MgCuZn [#74] (+1.6% biaxial strain in the (001) plane, other dimensions held) was studied in DFT-PBEsol, where its D(E) averaged from about 0.2 eV below to about 0.2 eV above EF equals 0.248 states/eV per atom, its E(ε) − E(0) equals 4.527 meV/atom and its average in-plane stress (tensile positive) equals 3.138 GPa.